Computed values

Calculations on orthorhombic In1 K2 Li1 P2 (space group Ibam, no. 72) with HSE06 yield a calculated bandgap of 2.07 eV. Calculations on CeAsOSe2 (space group P21/m) with HSE06 yield a calculated bandgap of 0.00 eV. Calculations on TlBiCd2O6 (space group P21/c) with r2SCAN yield a calculated bandgap of 0.06 eV. Calculations on monoclinic gallium vanadate (GaVO4) (space group C2/m, no. 12) with GW (G₀W₀@r²SCAN) yield a calculated bandgap of 4.00 eV. Calculations on monoclinic Cu1 Sn1 Te2 (space group P2/m, no. 10) with HSE06 yield a calculated bandgap of 0.00 eV. Calculations on orthorhombic Nb1 Ni1 Se5 (space group Cmcm, no. 63) with r²SCAN+rVV10 yield a calculated bandgap of 0.00 eV. Calculations on orthorhombic Co1 F8 Na5 (space group Cmmm, no. 65) with HSE06 yield a calculated bandgap of 4.12 eV. Calculations on trigonal Hg2 S1 Se1 (space group P3m1, no. 156) with HSE06 yield a calculated bandgap of 0.00 eV.